Task: estimate the r²SCAN result for Ti$_2$Nb$_3$Al in P-3m1, #164 (remark: the magnetic order is undecided).
Answer: net magnetic moment μ 0.00 μ_B/atom

Task: estimate the r2SCAN+rVV10 result for Sr$_3$SnI$_2$ in Immm, #71.
Answer: net magnetic moment μ 0.00 μ_B/atom

Q: What does HSE give for GeSbTe3 in P-31m?
A: The net magnetic moment μ is 0.00 μ_B/atom.

Q: What does r2SCANh give for BaPbTi$_2$O$_6$ in P4mm, #99?
A: The net magnetic moment μ is 0.00 μ_B/atom.

Q: What does GGA-PBEsol give for CaAg$_5$Cd in I-4m2, #119?
A: The net magnetic moment μ is 0.00 μ_B/atom.

Q: What does r2SCAN+U+rVV10 give for BeCo$_2$O$_4$ in Fd-3m, #227?
A: The net magnetic moment μ is 0.00 μ_B/atom.

Task: estimate the r²SCAN result for PaTcGe in Pnma, #62.
Answer: net magnetic moment μ 0.00 μ_B/atom

Task: estimate the r2SCAN+rVV10 result for Ca$_3$GeSe$_4$ in P4/mmm, #123.
Answer: net magnetic moment μ 0.00 μ_B/atom